Simulation summary

compound & symmetry & functional & atomic volume [Å^3/atom] \\
\hline
Sr2Ti3O8 & C2/m & r2SCAN meta-GGA & 13.3 \\
CeMgF6 & P4_2/m & r²SCAN+U & 12.4 \\